DFT results

formula	functional	remark	reaction enthalpy at 298 K [kJ/mol]
the gas-phase protolysis WO(CH3O)2F2 + CH3OH → WO(CH3O)3F + HF	PBE0-D3(BJ)//ωB97X-D3(BJ)	the same calculation in ωB97M-V missed its lab check on transition metals' reaction enthalpies	17.6